At the DFT-LDA level, chair graphane (CH) (under +3% shear between [11-20] and [1-100]) shows a strain energy Es of 4.589 meV per atom and a shearing stress of 8.066 GPa.

At the DFT (PBEsol) level, Co2GeSi in P2_1, no. 4 (biaxially strained by -2.4% in the (100) plane) shows a strain energy Es of 15.65 meV per atom and an average in-plane normal stress (+ tensile, − compressive) of -9.517 GPa.

According to Tersoff (force field), GeSi3 in P3m1 (-2.4% biaxial strain in the (0001) plane) has a strain energy Es of 15.90 meV per atom and an average in-plane normal stress (+ tensile, − compressive) of -5.272 GPa.

According to MACE-MPA-0 (machine-learned potential), Zn2STe in R3m, no. 160 (+2.25% axial strain in the [0001] direction) has a strain energy Es of 3.402 meV per atom and a uniaxial stress (+ tensile, − compressive) of 1.956 GPa.

According to DFT (PBEsol), Nb2AsP in Imm2, no. 44 (under +3% shear between [010] and [100]) has a strain energy Es of 8.804 meV per atom and a shearing stress of 5.743 GPa.

According to SevenNet-l3i5 (machine-learned potential), Sr2Cu3O4Br2 in I4/mmm, no. 139 (+0.5% axial strain in the [001] direction) has a strain energy Es of 0.050 meV per atom and a uniaxial stress (+ tensile, − compressive) of 0.164 GPa.

At the DFT (PBE) level, Sn2Ge3Te5 in C2/m (+1.2% shear strain between [100] and [010]) shows a strain energy Es of 0.739 meV per atom and a shearing stress of 0.697 GPa.

According to DFT-LDA, Si2C3 in I-4m2, no. 119 (-1.2% axial strain in the [001] direction) has a strain energy Es of 1.839 meV per atom and a uniaxial stress (+ tensile, − compressive) of -5.332 GPa.